## Si, substitutional S impurity next to a substitutional Au impurity (S_{Si}–Au_{Si}), charge 0, spin 1/2, about Cs symmetry, nucleus: Si with 3 Si at 2.32 to 2.34 Å and 1 Au at 2.35 Å, 2.35 Å from the atom with the most spin
HSE results
spin density integrated over the atom's Voronoi cell: 0.010 electrons
PAW-sphere s spin population of the atom: -0.003 electrons
atomic p spin population ρp (PAW sphere): -0.004 electrons
d-orbital spin population in the atom's PAW sphere: 0.005 electrons